- CaCd₃F₈ (space group Pm3̄m): DFT (LDA) E_f -2.86 eV/atom
- Ca₄La₄IrRu (space group I4/mmm): mBEEF E_f -0.27 eV/atom
- Cd₃SeTe₂ (space group Pmm2): vdW-DF3-opt2 (remark: doubtful: it includes the strain energy of another functional's geometry) E_f -0.43 eV/atom
- Ag2TiCl6 (space group R-3), on the lattice of Ag2ZrCl6: AM05 calculated band gap 1.41 eV